gas-phase electron-impact dissociative ionization NiCl2(OH2) + e⁻ → Cl⁺ + NiCl(OH2) + 2e⁻ by PBE0-D3(BJ)//ωB97X-D3(BJ) (remark: not checked against measurements; the double hybrid and the other functionals disagree) -> thermochemical threshold E_th(0 K) 16.40 eV
gaseous WO2(OMe)2⁺, doublet, cation of: dimethoxodioxotungsten by ωB97X-D3(BJ) -> maximum Hirshfeld spin population on a single terminal O atom bonded to the central W 0.87, Hirshfeld spin population on each methoxy ligand 0
am-InGaZnO4, O atom (bonded to 2 In and 1 Ga; 3.31 Å from the defect) at an O vacancy (charge 0; the missing O was bonded to 1 In and 2 Ga; nearest metals Ga at 1.9 Å, In at 2.2 Å, Ga at 3.0 Å, In at 3.0 Å and Zn at 3.5 Å) by DFT-r2SCAN (remark: not checked against measurements; a learned potential made the glass; includes a lasting rearrangement of the glass; with the core hole its sign may differ) -> initial-state O 1s core-level binding energy shift relative to the O average in the defect-free film 0.08 eV, O 1s binding energy shift in the initial-state approximation, relative to the same atom without the defect 0.09 eV
V_O + 2 N (replacing 2 O beside the vacancy) near the a-InGaZnO4/a-SiO2 interface (model no. 2), d_int = 6.6 Å (in a-InGaZnO4, from interface #1) by HISS (remark: one site in one model; the glass itself may hold the carrier; the defect moves or rebonds away from this site; an unsure charge correction; the same calculation in HSE06 missed its lab check) -> (+3/+2) charge transition level above the a-InGaZnO4 VBM 2.66 eV, (+2/0) charge transition level above the a-InGaZnO4 VBM 3.41 eV
SiO2 [P3121], α-quartz structure, in uniaxial strain normal to (11-20), lateral lattice held by DFT-r2SCAN -> tensile stress (true) at 34.5% extension 25.4 GPa, tensile stress (true) at 36% extension 19.4 GPa
dissociation of adsorbed Si3H8 into SiH3SiH2SiH2* and H* on Si-terminated CoSi2(111) by rev-vdW-DF2 (remark: the saddle is mainly another motion than the bond's breaking) -> Si–H distance in the transition state, breaking bond 1.54 Å, magnitude of the TS imaginary frequency with the slab atoms held fixed 98 cm⁻¹, net QTAIM charge on the adsorbate in the transition state -0.01 e, ZPE correction to E_a,fwd -0.04 eV
RhAl [Pm-3m, #221], freestanding 0.63-nm-thick (110)-oriented thin film, thickness of 3 atomic planes by DFT-r2SCAN (remark: not checked against measurements) -> energy per atom relative to the bulk crystal at 0 K 0.537 eV per atom, excess energy normalized by the nominal surface area at 0 K 2.06 J/m^2
Si substituting for Al at the coincidence interface of RuAl(110) with Ta-terminated WC-type TaN(0001), 1 solute per 1.51 nm², 6:10 surface unit cell match, twist angle 24.7°, TaN strain 1.6% and -0.5% by DFT-PBEsol (remark: not checked against measurements; an idealized interface, with no sites tried inside the TaN) -> E_seg,min (from a substitutional site in bulk RuAl, negative if bound) -0.19 eV
asymmetric 35.4° grain boundary (1 -4 1)/(-11 -4 5) (Σ27) in CsCl-type RuAl by DFT-r2SCAN (remark: not checked against measurements) -> grain boundary energy 1.78 J/m^2
P42/nmc tetragonal ZrO2 containing 6.25% germanium on the metal sites, on a (111) polar-phase template at +1% epitaxial strain, in its own energetically favored orientation, one Zr30Ge2O64 quasirandom configuration by DFT (LDA) (remark: not checked against measurements) -> computed band gap (counting any defect levels) 4.1 eV
Al(acac)Cl2 adsorbed on Al-terminated θ-CuAl2(001), acac: acetylacetonate by rev-vdW-DF2 (remark: an adsorbate has partly split) -> ΔE_ZPE upon adsorption -0.04 eV, total net Bader charge summed over the adsorbate atoms -2.23 e, ΔWF on adsorption, 1.83 nm² per adsorbate 0.31 eV, top harmonic vibrational frequency of the adsorbed species 3060 cm⁻¹
cubic BAs, N in an interstitial position (N_i), 1×10²⁰ cm⁻³ of defects in the -1 charge state, neglecting phonon-carrier scattering by PBEsol (partly with r2SCAN force constants) + T-matrix and Boltzmann transport (remark: the same calculation in r2SCAN missed its lab check on dopants that give free carriers; from a small supercell, whose images affect the defect strongly; rough, as an atom is too loosely held to be harmonic; rough, as it relaxed to another structure than r2SCAN's; that move may be an artifact of one k-point; rough, as its distortion may be an artifact of one k-point) -> κ_ph at T = 200 K 252 W/m-K, κ_ph at T = 400 K 159 W/m-K, κ_ph at T = 600 K 125 W/m-K